hybrid DFT (HSE06) run on PtSO in R3m finished: theoretical E_gap = 2.3 eV